DFT results

At the HSE06-D3//r2SCAN+rVV10 level, NF3 on Si(100)-(2×1) with each dimer atom capped by a single H (coverage 0.85 per nm², reacted: split into NF (on Si) and 2 × F (on Si), 2 F-N bonds opened) (remark: not checked against measurements; other products may be lower) shows a reactive adsorption energy from the gas (negative if exothermic) of -6.84 eV.
At the ωB97M-V//r2SCAN+rVV10 level, HF adsorbed on the clean α-Al2O3(0001) surface (coverage 0.73 per nm², reacted: split into F (on Al) and H (on O), 1 F-H bond opened) (remark: not checked against measurements) shows a reactive adsorption energy from the gas (negative if exothermic) of -2.37 eV.
According to rev-vdW-DF2, MoF6/W(110), clean surface (coverage 0.88 per nm², reacted: split into MoF4 (on W) and 2 × F (on W), 2 Mo-F bonds opened) (remark: the same calculation in r2SCAN+rVV10 missed its lab check; other products may be lower) has a reactive adsorption energy from the gas (negative if exothermic) of -5.16 eV.
At the ωB97M-V//r2SCAN+rVV10 level, hexafluoroacetylacetone (enol) adsorbed on hydroxylated monoclinic ZrO2(-111), with 4.5 bridging OH per nm² (coverage 0.75 per nm², reacted: split into C5HO2F6 (on Zr) and H (on O), 1 O-H bond opened) (remark: not checked against measurements; other products may be lower) shows a reactive adsorption energy from the gas (negative if exothermic) of -2.18 eV.
According to r2SCAN+rVV10, SiMe3(OMe) adsorbed on bare θ-TaN(0001), ending in Ta (coverage 1.12 per nm², reacted: split into SiC3H9O (on Ta), CH2 (on Ta) and H (on Ta), 1 Si-C and 1 C-H bonds opened) (remark: this method missed its lab check; the surface is metastable, as it has a lower form; other products may be lower) has a reactive adsorption energy from the gas (negative if exothermic) of -4.95 eV.
According to HSE06-D3//r2SCAN+rVV10, AlMe3 on Cl-terminated Ge(100)-(2×1) with one Cl per dimer atom (coverage 0.78 per nm², reacted: split into AlC2H6Cl (with Cl from the surface, on Cl) and CH3 (on Ge), 1 Al-C bond opened) (remark: not checked against measurements; counts from the monomer, though the vapour can be largely dimers; other products may be lower) has a reactive adsorption energy from the gas (negative if exothermic) of -1.84 eV.
At the r2SCAN+rVV10 level, atomic N adsorbed on amorphous SiO2 with 4.1 Si-CH3 per nm² (coverage 0.69 per nm², reacted: CH3N (with CH3 from the surface, on Si)) (remark: not checked against measurements; one small patch, and a learned potential made the glass; other products may be lower) shows a reactive adsorption energy from the gas (negative if exothermic) of -3.63 eV.
At the HSE06-D3//r2SCAN+rVV10 level, SiH2(NHtBu)2 adsorbed on bare monoclinic HfO2(-111) (coverage 0.76 per nm², reacted: split into SiC4H12N (on Hf and O) and C4H10N (on Hf), 1 Si-N bond opened) (remark: not checked against measurements; other products may be lower) shows a reactive adsorption energy from the gas (negative if exothermic) of -2.88 eV.